| compound | case | theory | Bader net charge on the adsorbed molecule or its fragments [e] | adsorption-induced vacuum level shift [eV] |
|---|---|---|---|---|
| TiCp2Me2 adsorbed on α-cristobalite SiO2(101) with 4.9 single silanols per nm² | coverage 0.61 per nm², intact | r2SCAN+rVV10 | 0.02 | -0.02 |